When 2H-MoSe2 (space group P63/mmc) with Ta replacing 3.12% of the Mo atoms (5.0×10²⁰ cm⁻³) (bulk layered crystal, periodic array of neutral dopants, at the undoped r2SCAN+rVV10 lattice, site symmetry -6m2) is calculated with r2SCAN+rVV10 (remark: not checked against measurements), the mean nearest-neighbour distance of tantalum is 2.563 angstrom, the distance of Ta from the ideal lattice position is 0.00 angstrom and the average first-shell distance around the replaced atom in the undoped lattice is 2.530 angstrom.